Calculated properties

compound & space group & case & experiment & functional & bulk modulus [GPa] \\
\hline
rock-salt CaSe & Fm-3m & at 2 GPa & CaSe (Fm-3m) at ambient pressure: bulk modulus = 51 GPa & DFT (PBEsol) & 60 \\
Ru₃Rh & Pm3̄m & - & - & DFT (PBEsol) & 333 \\